Computed values

wurtzite aluminum nitride in P6_3mc, point defect N_i, charge -2, spin 1/2, about Cs symmetry, nucleus: N with 4 Al at 1.75 to 1.97 Å, with the most spin / PBEsol on HSE06 geometries (remark: this charge is never the stable one) / ¹⁴N isotropic hyperfine coupling constant 37.6 MHz / ¹⁴N anisotropic hyperfine constant b (A∥ = a + 2b) 21.7 MHz / ¹⁴N quadrupole coupling constant e²qQ/h 2.05 MHz / Voronoi spin population of the atom 0.402 electrons
α-quartz silica, point defect Au_Si, spin-polarized, total moment 2 μB at charge state +1 and 1 μB at charge state 0 / HSE06 + one-dimensional multiphonon theory (remark: such values missed their lab check badly, and real capture can be far faster) / hole capture cross section by direct multiphonon emission at 300 K for the defect in charge state 0 8.8e-15 cm² / hole capture cross section by direct multiphonon emission at 150 K for the defect in charge state 0 1.3e-14 cm² / hole capture cross section by direct multiphonon emission at 450 K for the defect in charge state 0 6.6e-15 cm² / direct multiphonon hole capture coefficient at 300 K for the defect in charge state 0 5e-08 cm³/s / local Arrhenius activation energy of the cross-section for capturing a hole at charge 0, near 300 K -0.02 eV
W3O8 in Pbam / RPBE//rev-vdW-DF2 (remark: not checked against measurements) / harmonic formation free energy at 200 °C relative to solid W and gaseous O2 at 1 bar -1.604 eV per atom / harmonic formation free energy at 300 °C relative to solid W and gaseous O2 at 1 bar -1.538 eV per atom / harmonic formation free energy at 400 °C relative to solid W and gaseous O2 at 1 bar -1.473 eV per atom
bare C54-TiSi2(001), reaction [C4H9O3P]H* + MoCl5 → [C4H9O3P]MoCl4* + HCl at a full inhibitor layer of butylphosphonic acid (bound by BuPO3H2 → PC4H10O3* + H*; 3.8 per nm²), 1.57 nm² cell, gas at 10 Pa / transition-state theory on rev-vdW-DF2//r2SCAN+rVV10 (remark: not checked against measurements; each molecule is taken to wait as the bound ion; from a constrained structure, not a true saddle; the adsorbed precursor is ionized, so this holds only at about one per cell; the constraint may raise the top; the products lie above the transition state; the slab has a lower form; with estimated vibrations) / Arrhenius parameter E_a for the rate constant from the adsorbed state at 400 °C 1.40 eV / log10 of the rate constant from the adsorbed state in s⁻¹ at 400 °C 0.2
OH on the bare (0001) facet of hexagonal La2O3, non-dissociative adsorption, θ = 0.83 nm⁻² / r2SCAN+rVV10 (remark: not checked against measurements) / E_slab+ads − E_slab − E_ads,free -1.57 eV
layered hexagonal phase of AlN containing magnesium at 25% and molybdenum at 8.33% of the cation sites, constrained to stay flat, fully relaxed Al32Mg12Mo4N48 supercell, one special quasi-random structure / r2SCAN+rVV10 / effective coordination number of aluminum 4.4 / mean Al bond length 1.946 Å / effective coordination number of molybdenum 4.3 / mean Mo bond length 1.931 Å / effective coordination number of magnesium 4.8 / mean Mg bond length 2.086 Å
gas-phase reaction BiH2(OH) → BiH2 + OH / a collision-limit estimate on PBE0-D3(BJ) (remark: not checked against measurements) / log10 k_∞ (s⁻¹), upper bound, 200 °C -12.7 / log10 k_∞ (s⁻¹), upper bound, 300 °C -7.5 / log10 k_∞ (s⁻¹), upper bound, 400 °C -3.8
surface reaction NH2NH_ads → NH2N_ads + H_ads on single-crystal Ni(111) / RPBE//rev-vdW-DF2 / E_a from the adsorbed reactant 1.07 eV
Ru in place of one Si atom 1.5 Å below the Si-terminated IrSi(011) surface, axes b < a < c / r2SCAN+rVV10 on rescaled rev-vdW-DF2 geometries (remark: the same calculation in rev-vdW-DF2 missed its lab check on pure metals; a whole plane shifted sideways, so it may depend on the slab's size; reference state: a whole plane shifted sideways, so it may depend on the slab's size) / segregation energy relative to the equivalent site 4.5 Å below the surface (negative if this site is favored) -0.35 eV
molybdenum (Mo) in Im-3m, substitutional Al-Al pair on Mo sites, 108-site supercell, pair separation 4.46 Å, lattice-site separation 4.46 Å, 2 common host neighbors / r²SCAN (remark: this method missed its lab check on indium's pairs in Cu and Ag; may not be converged with the k-mesh) / E_bind (> 0 attractive, < 0 repulsive) -0.044 eV
the aqueous reaction H2O + W(O)2(OH)(OW(O)2(OH)) → W(O)2(OH)2 + W(O)2(OH)2, undissociated molecules at 1 mol/L in pure water, no explicit solvent / DLPNO-CCSD(T)/CBS//B3LYP-D4 plus ωB97M-V/SMD solvation (remark: checked against only a few measurements) / reaction Gibbs energy Δ_rG at 25 °C 12.2 kJ/mol
aqueous oxidation of the Si-B bond of SiH2(OH)-BH3⁻ (a cluster model of boron-doped silicon) by HO2⁻, one-step oxidation, [etchant] = 1 M, 3 extra explicit H2O / ωB97M-V/C-PCM//B3LYP-D4 (remark: this method missed its lab check; continuum solvation is poor at so high a charge) / Gibbs energy change ΔG for forming the prereaction complex from the separated reactants at 25 °C 16.8 kJ/mol / Gibbs energy of the transition state relative to the separated reactants (Si-O forms, B-O forms, Si-B breaks, O-O breaks and H transfer, 25 °C) 87.2 kJ/mol / ΔG_PC relative to isolated reactants (T = 25 °C) -473.9 kJ/mol